| crystal | case | functional | remark | RA_doped − RA_clean [fΩ m²] | specific resistance (resistance × area) [fΩ m²] | average probability of electron reflection [%] | Landauer–Büttiker conductance per unit area [×10¹⁵ S/m²] |
|---|---|---|---|---|---|---|---|
| C in the Σ11 (332) symmetric grain boundary with a [1-10] tilt axis in bcc W | at interstitial sites, 1.06 atoms nm⁻² of solute | PBEsol+SOC + Landauer transport | the same calculation in r2SCAN missed its lab check on pure metals' clean boundaries; the functionals differ widely on the added resistance; may not be converged | -0.2 | 1.77 | 58.2 | 0.3289 |